We ran HSE on Ba4Ge3S9Cl2(10-10) (space group #173) (S (out of BaS) termination above half a layer of Cl, Ba (out of BaS) and S, from the bulk band edges) and found that its ionization potential (IP) is 7.3 eV. When La3FeSiS7(10-11) (space group #173) (half a layer of S termination above LaS, from the bulk band edges) is calculated with r²SCAN, the ionization potential (IP) is 4.5 eV. We ran r²SCAN+rVV10 on the (110) surface of GaAl3Sb4 (space group P-43m) (ending in Al2Sb2 over GaAlSb2, from the bulk band edges) and found that its ionization potential (IP) is 5.0 eV. When Ba2Ca2BiSbS(112) (space group #107) (half a layer of S termination above Sb, from the bulk band edges) is calculated with r²SCAN+rVV10, the ionization potential (IP) is 4.2 eV. We ran r²SCAN+U on the (010) surface of MnFeO(BO3) (space group #62) (half a layer of MnFeO(BO3) termination above MnFeO(BO3), from the bulk band edges) and found that its ionization potential (IP) is 4.6 eV. When Sr4RuO6(01-12) (space group #167) (O termination above 2 Sr, from the bulk band edges) is calculated with r²SCAN, the ionization potential (IP) is 3.0 eV. When Ga2SnSe4(010) (space group #66) (half a layer of Sn termination above Se, from the bulk band edges) is calculated with HSE, the ionization potential (IP) is 5.4 eV. When ordered SnSe0.75S0.25(10-1) (space group #6) (Sn termination above Se and S, from the bulk band edges) is calculated with HSE, the ionization potential (IP) is 5.0 eV.